delafossite CuYO2 [R-3m], shear strain of +4.5% between the [0001] and [1-100] directions by PET-OMAD-S+D3(BJ) (machine-learned potential) => strain energy 1.463 meV/atom, shear stress τ 0.507 GPa
intermetallic Cu7Ni [Fm-3m], -2.4% biaxial strain in (001), no Poisson relaxation by PET-OMat-S (machine-learned potential) => strain energy 14.50 meV/atom, mean in-plane normal stress in the tension-positive convention -8.945 GPa
S3 Sb4 Se3 [P21/m], -0.5% equibiaxial strain in (001) by PET-MAD-S 1.6+D3(BJ) (machine-learned potential) => strain energy 0.270 meV/atom, mean in-plane normal stress in the tension-positive convention -0.332 GPa
intermetallic FeAu7 [I4/mmm], uniaxial strain ε = +1% along [110] by EAM (force field) => strain energy 0.313 meV/atom, σ_uniaxial (tensile > 0) 0.631 GPa
strontium scandium tantalum oxide (Sr2ScTaO6) [C2/c], +1% equibiaxial strain in (001) by DFT-PBEsol => strain energy 2.256 meV/atom, mean in-plane normal stress in the tension-positive convention 2.923 GPa
lanthanum yttrium oxide (La5YO9) [P3m1], +2.4% biaxial strain in (0001), no Poisson relaxation by MACE-MPA-0+D3(BJ) (machine-learned potential) => strain energy 16.64 meV/atom, mean in-plane normal stress in the tension-positive convention 6.719 GPa
lead tin selenide (PbSnSe2) [R-3m], uniaxial strain ε = +3.6% along [11-20] by r2SCAN+rVV10 => strain energy 6.533 meV/atom, σ_uniaxial (tensile > 0) 2.102 GPa
magnesium zinc sulfide (Mg3Zn2S5) [Immm], -3% [010] uniaxial strain, lateral dimensions fixed by PET-OMat-S (machine-learned potential) => strain energy 7.255 meV/atom, σ_uniaxial (tensile > 0) -4.780 GPa
intermetallic Al2MnNi [P4/mmm], -1.5% equibiaxial strain in (100) by MACE-MPA-0 (machine-learned potential) => strain energy 3.673 meV/atom, mean in-plane normal stress in the tension-positive convention -3.089 GPa
W2SeTe3 [P3m1], -1.6% biaxial strain in the (0001) plane by PBE+D3(BJ) => strain energy 6.901 meV/atom, mean in-plane normal stress in the tension-positive convention -3.035 GPa
Al1 As6 Ga6 Sb1 [Cm], +1.6% equibiaxial strain in (001) by DFT-PBEsol => strain energy 4.479 meV/atom, mean in-plane normal stress in the tension-positive convention 1.881 GPa
tantalum monophosphide (TaP) [I41md], -4.5% [100] uniaxial strain, lateral dimensions fixed by DFT-r2SCAN => strain energy 40.73 meV/atom, σ_uniaxial (tensile > 0) -19.04 GPa